r2SCAN meta-GGA gives AgCd2GaSe2S2 in Fmm2 (remark: doubtful) a relative permittivity ε_r (electronic contribution, averaged over directions) of 6.400 and a n_avg (long-wavelength limit, mean over directions) of 2.530.
DFT (PBEsol) predicts that ordered Cd0.4Zn0.6Te in I-4m2 (remark: doubtful) has a relative permittivity ε_r (electronic contribution, averaged over directions) of 9.113 and a n_avg (long-wavelength limit, mean over directions) of 3.019.
N12 gives Rb2I2BrCl in Cm (1 + 1 superlattice) a relative permittivity ε_r (electronic contribution, averaged over directions) of 3.188 and a n_avg (long-wavelength limit, mean over directions) of 1.786.
DFT (PBEsol) gives rock-salt ZnO in Fm-3m a relative permittivity ε_r (electronic contribution, averaged over directions) of 5.420, a n_avg (long-wavelength limit, mean over directions) of 2.328 and a refractive index difference n_e − n_o of 0.000. When ZnO (P63mc) is measured, the refractive index is 2.01 (average index). When ZnO (hexagonal, P63mc) is measured, the size of the birefringence is 0.016 (at 589 nm). When ZnO (wurtzite, P63mc) is measured, the electronic permittivity is 3.75.
r2SCAN meta-GGA gives LuSc3S4F4 in I4mm (remark: doubtful) a relative permittivity ε_r (electronic contribution, averaged over directions) of 6.971 and a n_avg (long-wavelength limit, mean over directions) of 2.640.
DFT (PBEsol) gives Rb4HCl2Br in P2/m (on the lattice of Cs4HCl2Br) a relative permittivity ε_r (electronic contribution, averaged over directions) of 2.402 and a n_avg (long-wavelength limit, mean over directions) of 1.550.
AM05 gives TlHBr in Immm a relative permittivity ε_r (electronic contribution, averaged over directions) of 3.830 and a n_avg (long-wavelength limit, mean over directions) of 1.957.
SOGGA11 predicts that Al6P5As in P-4m2 (remark: doubtful) has a relative permittivity ε_r (electronic contribution, averaged over directions) of 8.911 and a n_avg (long-wavelength limit, mean over directions) of 2.985.
DFT (PBEsol) gives MgPb4Se2Te3 in R3m (remark: doubtful) a relative permittivity ε_r (electronic contribution, averaged over directions) of 8.787 and a n_avg (long-wavelength limit, mean over directions) of 2.964.
DFT (PBEsol) predicts that LiSrAs in P-6m2 (remark: doubtful) has a relative permittivity ε_r (electronic contribution, averaged over directions) of 9.736, an average κ_L at 300 K of 4.404 W/m-K, a basal-plane (⊥ c) lattice thermal conductivity at T = 300 K of 4.212 W/m-K, a lattice thermal conductivity κ_L along c at 300 K of 4.789 W/m-K, an average lattice thermal conductivity of the isotopically pure crystal at 300 K of 4.441 W/m-K and a n_avg (long-wavelength limit, mean over directions) of 3.120.
DFT-LDA predicts that MgCd3SeTe3 in Amm2 (remark: doubtful) has a relative permittivity ε_r (electronic contribution, averaged over directions) of 8.106 and a n_avg (long-wavelength limit, mean over directions) of 2.847.
DFT (PBEsol) gives LiIrTe2 in P6_3/mmc (remark: doubtful) a relative permittivity ε_r (electronic contribution, averaged over directions) of 18.16 and a n_avg (long-wavelength limit, mean over directions) of 4.262.
r2SCAN+D3(BJ)-ATM gives β-Ga2O3 in C2/m (+2% biaxial strain in the (001) plane) a relative permittivity ε_r (electronic contribution, averaged over directions) of 3.822 and a n_avg (long-wavelength limit, mean over directions) of 1.955. As measured, unstrained Ga2O3 (C2/m) has an electronic permittivity of 3.7 (square of refractive index). As measured, unstrained Ga2O3 (β, C2/m) has a refractive index of 1.95 (at 800 nm, approximate, anisotropy very small).
DFT (PBEsol) predicts that SrLuAuS3 in Cmcm has a relative permittivity ε_r (electronic contribution, averaged over directions) of 7.576 and a n_avg (long-wavelength limit, mean over directions) of 2.752.
DFT (PBEsol) predicts that PbZn3Se3Te in P3m1 (remark: doubtful) has a relative permittivity ε_r (electronic contribution, averaged over directions) of 9.210 and a n_avg (long-wavelength limit, mean over directions) of 3.035.
r2SCAN meta-GGA predicts that NaYAs2O7 in C2 has a relative permittivity ε_r (electronic contribution, averaged over directions) of 2.896 and a n_avg (long-wavelength limit, mean over directions) of 1.702.